Computed values

silicon (100)-(2×1) surface with one OH group and one hydrogen atom per dimer and the groups lined up on one side of the row, band of the N-C stretch of CH2 bonded to C and N (mixed with the N-C stretch of CH3 bonded to N; skeletal bend at Hf bonded to three N and O; one mode per cell) at the reacting site after the step O-H* + Hf(NEtMe)4 → O-Hf(NEtMe)3* + HNEtMe, 1.2 nm² cell
functional: r²SCAN+rVV10
remark: the product may have lower forms
harmonic vibrational wavenumber ν̃: 1159 1/cm

hydroxylated monoclinic HfO2(-111) with terminal and bridging OH densities of 2.3 and 2.3 nm⁻² respectively, band of the bend of OH bonded to two Hf (the lower in wavenumber of 2 such; one mode per cell) at the reacting site before the step O-H* + ZnEt2 → O-ZnEt* + C2H6, 1.3 nm² cell
functional: r²SCAN+rVV10
remark: such values missed their lab check in r2SCAN+rVV10
harmonic vibrational wavenumber ν̃: 944 1/cm
harmonic frequency with H replaced by D: 691 1/cm

α-quartz SiO2 (space group P3221), C on O's site next to interstitial H, charge 0, C1 symmetry, local vibrational mode: the highest of 2, mainly a stretch of C-H
functional: PBEsol at r²SCAN's lattice
ω_harm: 3082 1/cm